First-principles data

Q: What does HSE06+SOC give for the AlSb/InAs$_{1-x}$Sb$_x$ (x = 0.1875) interface, pseudomorphic on InAs(001)?
A: The conduction band offset E$_c$(second layer) − E$_c$(first layer) is -1.30 eV, the valence band offset E$_v$(first layer) − E$_v$(second layer) is -0.00582 eV, the calculated E$_g$(first layer) is 1.42 eV and the calculated E$_g$(second layer) is 0.112 eV.

Task: estimate the r2SCAN+rVV10 result for the LiTa$_3$O$_8$ (010) [C2/c]/B (01-12) [R-3m] interface.
Answer: work per unit area to separate the interface into two free surfaces 2.29 J/m², minimum atom–atom distance between film and substrate 1.43 Å and interface dipole barrier 0.243 eV

Q: What does r2SCAN+rVV10 give for the PtS (101) [P4$_2$/mmc]/BiVO$_4$ (010) [C2/c] interface?
A: The work per unit area to separate the interface into two free surfaces is 0.806 J/m², the minimum atom–atom distance between film and substrate is 2.10 Å and the interface dipole barrier is 0.0286 eV.

Task: estimate the r2SCAN+rVV10 with HSE06 band edges result for AlAs (110) [F-43m] grown on ScAlN$_2$ (110) [Pmc2$_1$] [wurtzite (10-10)].
Answer: valence band offset E$_v$(film) − E$_v$(substrate) 1.48 eV and conduction band offset E$_c$(film) − E$_c$(substrate) -0.748 eV

Q: What does r2SCAN+rVV10 give for Fd-3m YPt2(110) on Im-3m W(110), fit 2?
A: The work per unit area to separate the interface into two free surfaces is 4.11 J/m², the minimum atom–atom distance between film and substrate is 2.47 Å and the Φ(film) − Φ(substrate) is -0.394 eV.

Task: estimate the r2SCAN+rVV10 result for a bilayer with WSi$_2$N$_4$ on top of SnSb$_2$Te$_4$.
Answer: interlayer binding energy 16.4 meV/Å², interfacial distance 3.54 Å and interfacial dipole step ΔV -0.154 eV

Task: estimate the r2SCAN+rVV10 result for the monolayer BiOCl/Cu (100) interface.
Answer: work of separation without relaxation 0.458 J/m², vertical separation d$_z$ at the interface 2.52 Å, WF of the contact 4.59 eV and change in vacuum level upon adsorption of the 2D material -0.284 eV

Q: What does r2SCAN+rVV10 give for the CoAsS (010) [Pca2$_1$]/ZrO$_2$ (001) [P4$_2$/nmc] interface?
A: The work per unit area to separate the interface into two free surfaces is 0.853 J/m², the minimum atom–atom distance between film and substrate is 2.04 Å and the interface dipole barrier is -0.0709 eV.

Task: estimate the r2SCAN+rVV10 result for the MgTiO$_3$ (01-12) [R-3]/GaP (110) [F-43m] interface.
Answer: work per unit area to separate the interface into two free surfaces 0.577 J/m², minimum atom–atom distance between film and substrate 1.95 Å and interface dipole barrier -1.00 eV

Q: What does r2SCAN+rVV10 give for the YIr$_2$ (100) [Fd-3m]/CdO (100) [Fm-3m] interface (remark: this method failed a lab check: work of separation)?
A: The work per unit area to separate the interface into two free surfaces is 2.11 J/m².

Q: What does r2SCAN+rVV10 with HSE06 band edges give for Im-3m Ta(110) on Fm-3m CaF2(111) (remark: this method failed a lab check: a barrier's change between two metals on one substrate)?
A: The barrier height Φ$_{Bn}$ is 2.92 eV and the barrier height Φ$_{Bp}$ is 6.58 eV.

Task: estimate the r2SCAN+rVV10 with HSE06 band edges result for AlF$_3$ (0001) [R-3c] grown on As$_2$O$_5$ (101) [P2$_1$2$_1$2$_1$].
Answer: valence band offset E$_v$(film) − E$_v$(substrate) -2.28 eV and conduction band offset E$_c$(film) − E$_c$(substrate) 4.68 eV

Q: What does HSE06+SOC give for the Zn$_x$Cd$_{1-x}$Se (x = 0.1875)/Cd$_{0.5}$Mg$_{0.5}$S$_{0.3125}$Se$_{0.3125}$Te$_{0.375}$ interface, pseudomorphic on GaSb(001)?
A: The conduction band offset E$_c$(second layer) − E$_c$(first layer) is 0.549 eV, the valence band offset E$_v$(first layer) − E$_v$(second layer) is -0.121 eV, the calculated E$_g$(first layer) is 1.44 eV and the calculated E$_g$(second layer) is 1.87 eV.

Task: estimate the r2SCAN+rVV10 with HSE06 band edges result for LaPd$_3$ (110) [Pm-3m] on top of La$_2$O$_3$ (110) [Ia-3] (remark: this method failed a lab check: a barrier's change between two metals on one substrate).
Answer: barrier height Φ$_{Bn}$ 0.868 eV and barrier height Φ$_{Bp}$ 4.04 eV

Q: What does r2SCAN+rVV10 give for the BaZnOS (010) [Cmcm]/PrOCl (001) [P4/nmm] interface?
A: The work per unit area to separate the interface into two free surfaces is 0.576 J/m², the minimum atom–atom distance between film and substrate is 3.04 Å and the interface dipole barrier is 0.00199 eV.

Task: estimate the r2SCAN+rVV10 result for Fm-3m Au(111) on Cc Cu2SnS3(010).
Answer: minimum atom–atom distance between film and substrate 2.48 Å and interface dipole barrier 0.233 eV

Task: estimate the r2SCAN+rVV10 with HSE06 band edges result for a Co (0001)/La-terminated X1 oxyorthosilicate-structured La$_2$SiO$_5$ (010) stack.
Answer: barrier height Φ$_{Bn}$ 2.32 eV

Q: What does r²SCAN give for Nb4V2Si5 (Ibam)?
A: The total magnetic moment per atom is 0.00 μB per atom.

Task: estimate the r2SCAN+rVV10 with HSE06 band edges result for RbAlF$_4$ (001) [P4/mbm] grown on TlAlF$_4$ (001) [P4/mmm].
Answer: valence band offset E$_v$(film) − E$_v$(substrate) -2.23 eV and conduction band offset E$_c$(film) − E$_c$(substrate) 2.17 eV

Task: estimate the r2SCAN+rVV10 with HSE06 band edges result for InP (100) [F-43m] grown on SrTiO$_3$ (100) [Pm-3m].
Answer: valence band offset E$_v$(film) − E$_v$(substrate) 2.63 eV and conduction band offset E$_c$(film) − E$_c$(substrate) 0.675 eV

Task: estimate the r²SCAN result for Pt$_2$ScSi (Cmcm).
Answer: crystal density 12.11 g/cm^3, ΔE vs. competing phases -4 meV atom⁻¹, atomization energy per atom 6.23 eV atom⁻¹ and density of states at the Fermi level 0.25 per eV per atom

Q: What does r²SCAN give for L12 Al$_3$Ti?
A: The crystal density is 3.45 g/cm^3, the ΔE vs. competing phases is 33 meV atom⁻¹, the atomization energy per atom is 4.27 eV atom⁻¹ and the density of states at the Fermi level is 0.55 per eV per atom.
Experimentally, Al3Ti (I4/mmm) has a density of 3.3 g/cm³.

Task: estimate the HSE06+SOC result for the In$_{0.8125}$Ga$_{0.1875}$As$_{0.75}$Sb$_{0.25}$/GaSb interface, pseudomorphic on GaSb(001).
Answer: conduction band offset E$_c$(second layer) − E$_c$(first layer) 0.782 eV, valence band offset E$_v$(first layer) − E$_v$(second layer) -0.345 eV, calculated E$_g$(first layer) 0.153 eV and calculated E$_g$(second layer) 0.589 eV

Task: estimate the HSE06 with r2SCAN's spin-orbit shift result for a bilayer with MgBr$_2$ on top of MoS$_2$.
Answer: calculated E$_g$(bottom layer) 2.07 eV and calculated E$_g$(top layer) 5.90 eV

Task: estimate the r²SCAN result for Ti$_2$B (I4/mcm).
Answer: total magnetic moment per atom 0.00 μB per atom

Task: estimate the r²SCAN result for InZnTi$_6$ (Pm-3).
Answer: modulus of rigidity 69 GPa and Young's modulus E 170 GPa

Q: What does r2SCAN+rVV10 give for the CaBr$_2$ (110) [Pnnm]/Si (110) [Fd-3m] interface?
A: The work per unit area to separate the interface into two free surfaces is 0.472 J/m², the minimum atom–atom distance between film and substrate is 2.40 Å and the interface dipole barrier is 0.206 eV.

Q: What does r2SCAN+rVV10 give for the Au (111) [Fm-3m]/HfZrO$_4$ (001) [P2$_1$] [ferroelectric hafnia (100)] interface, coincidence cell 3?
A: The minimum atom–atom distance between film and substrate is 2.33 Å and the interface dipole barrier is 0.315 eV.

Q: What does r2SCAN+rVV10 with HSE06 band edges give for KCl (110) [Fm-3m] grown on CuInSe$_2$ (101) [I-42d]?
A: The valence band offset E$_v$(film) − E$_v$(substrate) is -3.08 eV and the conduction band offset E$_c$(film) − E$_c$(substrate) is 2.77 eV.

Task: estimate the r2SCAN+rVV10 with HSE06 band edges result for a bilayer with SnO on top of MoSe$_2$.
Answer: conduction band offset E$_c$(top layer) − E$_c$(bottom layer) 1.59 eV

Q: What does r²SCAN give for Ni$_4$Fe$_5$ (I4/mmm)?
A: The average volume per atom is 11.3 Å3/atom.

Q: What does r2SCAN+rVV10 give for the Na (100) [Im-3m]/BaPd (111) [Cmcm] interface, coincidence cell 3?
A: The work per unit area to separate the interface into two free surfaces is 0.677 J/m², the minimum atom–atom distance between film and substrate is 2.86 Å and the Φ(film) − Φ(substrate) is -0.0160 eV.